{"formula": "the reaction Al(CH3)2F* → Al(CH3)F* + CH3* on Al-terminated Al3Ti(110)", "xc": "optB88-vdW//rev-vdW-DF2", "remark": "the same calculation in rev-vdW-DF2 missed its lab check", "activation energy from the adsorbed reactant [eV]": 0.03, "saddle-point energy with respect to the gaseous reactant [eV]": -1.29}